When trigonal Cs2Li4ReO6 [P-3m1, No. 164] is calculated with r²SCAN, the average volume per atom is 13 Å³/atom.

When tetragonal Cu8Ge [I4/mmm, No. 139] is calculated with MS1, the density of states within about 0.2 eV of the Fermi energy is 0.286 states/eV per atom.